DFT results

Cs₂CaCdI₆(101̄0) surface (No. 164), film thickness 14.3 Å
functional: HSE06
ionization potential: 6.15 eV

EuH2 (Pnma), (001) surface, 13.8 Å film
functional: PBEsol
ionization potential: 2.15 eV

SrGaSiH(112̄0) surface (No. 156), film thickness 4.2 Å
functional: TASK
ionization potential: 3.71 eV

Li₂MnTeO₆(100) surface (No. 5), film thickness 4.7 Å
functional: r2SCAN
ionization potential: 5.70 eV